Calculated properties

- ZnAg14Au (Amm2), neutral silver-site vacancy (site 5 of 7), 32-atom cell: r2SCAN meta-GGA density of states within about 0.4 eV of the Fermi energy 0.233 states/eV per atom
- ZnMnZr2 (P4/mmm), neutral zirconium-on-zinc antisite defect, 32-atom cell: DFT (PBEsol) density of states within about 0.4 eV of the Fermi energy 0.968 states/eV per atom
- Al4PtRu3 (R-3m), neutral aluminum-on-ruthenium antisite defect (14-fold site), 32-atom cell: r2SCAN meta-GGA density of states within about 0.4 eV of the Fermi energy 0.215 states/eV per atom
- ordered Hf0.5Ti1.5Cu (P4mm), neutral hafnium-on-copper antisite defect (13-fold site), 24-atom cell: optB88-vdW density of states within about 0.4 eV of the Fermi energy 0.957 states/eV per atom
- ordered Ta0.4Nb0.6Ru (P2/m), lead incorporated on the tantalum sublattice, 1 in 6: r2SCAN meta-GGA density of states within about 0.4 eV of the Fermi energy 0.567 states/eV per atom
- IrTaHf2 (P4/mmm), platinum incorporated on the iridium sublattice, 1 in 8: MS-B86bl density of states within about 0.4 eV of the Fermi energy 0.839 states/eV per atom
- Mo5Ta4Ti (P4/mmm), hafnium incorporated on the titanium sublattice, 1 in 4: DFT (PBEsol) density of states within about 0.4 eV of the Fermi energy 0.918 states/eV per atom
- Al4Mo3Ti5N4 (P3m1), cadmium incorporated on the aluminum sublattice (site 1 of 4), 25% Cd: DFT-LDA density of states within about 0.4 eV of the Fermi energy 0.600 states/eV per atom
- Ti6PdSn (Pm-3): r²SCAN+rVV10 density of states within about 0.4 eV of the Fermi energy 1.103 states/eV per atom
- Mo2Nb3 (I4/mmm), manganese incorporated on the molybdenum sublattice, 1 in 10: HSE06 hybrid DFT density of states within about 0.4 eV of the Fermi energy 0.632 states/eV per atom
- PtCoIr2 (P4mm), palladium incorporated on the cobalt sublattice, 1 in 8: AM05 density of states within about 0.4 eV of the Fermi energy 1.192 states/eV per atom, spin polarization P close to the Fermi level -13.76 %, total spin moment per cell 10.19 μB, maximum local spin moment 1.501 μB
- NiAs-type AlAs (P6_3/mmc), beryllium incorporated on the aluminum sublattice, 1 in 18: HSE06 hybrid DFT density of states within about 0.4 eV of the Fermi energy 0.202 states/eV per atom
- AgCuBiO4 (Imma), neutral Bi interstitial, 28-atom cell: GAM density of states within about 0.4 eV of the Fermi energy 0.359 states/eV per atom, spin polarization P close to the Fermi level 7.06 %, total spin moment per cell 0.872 μB, maximum local spin moment 0.247 μB
- ZnCo2Zr (P4/mmm), magnesium incorporated on the zinc sublattice, 1 in 8: HSE06 hybrid DFT density of states within about 0.4 eV of the Fermi energy 0.183 states/eV per atom
- Co7Ge2Si2 (P3m1), neutral silicon-site vacancy (8-fold site), 33-atom cell: r2SCAN meta-GGA density of states within about 0.4 eV of the Fermi energy 0.795 states/eV per atom, spin polarization P close to the Fermi level -39.38 %, total spin moment per cell 19.93 μB, maximum local spin moment 2.088 μB
- Ti4N3 (I4/mmm): HSEsol density of states within about 0.4 eV of the Fermi energy 0.386 states/eV per atom